Computed values

Within PBEsol, harmonic, BaCo2Al9 (P6/mmm) (element: Al) is found to have a PBEsol rms displacement of Al along one axis at 298 K of 0.084 Å.

Within PBEsol, harmonic, LuAlCO (P3m1) (element: Al) is found to have a PBEsol rms displacement of Al along one axis at 298 K of 0.061 Å.